Computed values

[r2SCAN with HSE06 band edges] 2H-copper scandium oxide, Cl dopant on an O site (remark: further charges may be stable): E(+1/-1) - E_VBM = 2.64 eV, E_CBM - E(+1/-1) = 1.02 eV
[HSE] HgCdS2 [Pna21], interstitial Cd (remark: further charges may be stable): E(+2/+1) - E_VBM = 1.29 eV, E_CBM - E(+2/+1) = 0.03 eV, E(+1/0) - E_VBM = 1.32 eV, E_CBM - E(+1/0) = 0.00 eV
[HSE] Tl3Cu3Ta2S8 [C2], Cu on Ta's site (remark: further charges may be stable): E(-3/-4) - E_VBM = 1.78 eV, E_CBM - E(-3/-4) = 0.84 eV
[r2SCAN with HSE06 band edges] SrNb2O4 [Pbcm], O vacancy, site 4d at 0.49 0.65 0.25: E(0/-1) - E_VBM = 1.37 eV, E_CBM - E(0/-1) = 0.52 eV, E(-1/-2) - E_VBM = 1.87 eV, E_CBM - E(-1/-2) = 0.02 eV